## Ge2S5SiSr (space group Cm)
PET-OMat-S (machine-learned potential) results
remark: without LO-TO splitting
highest phonon wavenumber at q = 0 (without LO–TO splitting): 400 cm⁻¹

## cupric oxide (space group P4_2/mmc), +3% shear deformation between [110] and [001]
PBEsol results
density of states N(E) averaged over approximately E_F ± 0.2 eV: 0.546 states/eV per atom
mean carrier speed at the Fermi energy: 3.028 10⁵ m/s
strain energy E_s: 0.039 meV/atom
stress in shear: 0.034 GPa

## LiAuSe2 (space group C2/c)
PBE results
density ρ: 6.928 g cm⁻³
mean nearest-neighbour distance: 2.541 Å
lattice parameter along the a axis: 12.44 Å
b lattice parameter: 4.259 Å
c-axis lattice parameter: 6.778 Å
β (conventional cell): 105.0 degrees

## ZrMoN2 (space group P-6m2)
MACE-MPA-0 (machine-learned potential) results
remark: doubtful: it relaxed to a cell whose proportions differ from the given one's by over 8%
lowest zone-centre optic mode frequency (negative when imaginary): -87.67 cm⁻¹